We ran TASK on r2SCAN geometries on crystalline BAs (F-43m) containing 3.12 Ge_As impurities per hundred As sites (1.1×10²¹ cm⁻³) (periodic array of neutral dopants, at the undoped r2SCAN lattice, no spin-orbit coupling) (remark: the same calculation in HSE06 missed its lab check) and found that its conductivity effective mass of the undoped host with the same number of holes in the rigid-band model is 0.311 mₑ and its unscreened intraband plasma energy ħω_p of the dopant-free host with the Fermi level rigidly shifted to the same hole density is 2.25 eV.
When BAs (F-43m) with Si on 1.56% of the B sites (5.7×10²⁰ cm⁻³) (periodic array of neutral dopants, at the undoped r2SCAN lattice, no spin-orbit coupling) is calculated with TASK on r2SCAN geometries (remark: the same calculation in HSE06 missed its lab check), the electron effective mass from the plasma frequency (undoped host, rigid bands, same n) is 0.312 mₑ and the unscreened plasma energy of the undoped host in the rigid-band approximation at the same electron concentration is 1.59 eV.
We ran LAK on r2SCAN+rVV10 geometries on 2H-MoS2 (space group P63/mmc) with Re replacing 3.12% of the Mo atoms (5.8×10²⁰ cm⁻³) (bulk layered crystal, periodic array of neutral dopants, at the undoped r2SCAN+rVV10 lattice, no spin-orbit coupling) (remark: the same calculation in HSE06 missed its lab check) and found that its electron effective mass from the plasma frequency (undoped host, rigid bands, same n) is 0.717 mₑ and its unscreened plasma energy of the undoped host in the rigid-band approximation at the same electron concentration is 1.05 eV.
We ran TASK on r2SCAN geometries on selenium-doped 3C-SiC (F-43m) with [Se_C] = 7.6×10²⁰ cm⁻³ (1.56% of that sublattice) (periodic array of neutral dopants, at the undoped r2SCAN lattice, no spin-orbit coupling) (remark: the same calculation in HSE06 missed its lab check) and found that its electron effective mass from the plasma frequency (undoped host, rigid bands, same n) is 0.348 mₑ and its unscreened plasma energy of the undoped host in the rigid-band approximation at the same electron concentration is 2.45 eV.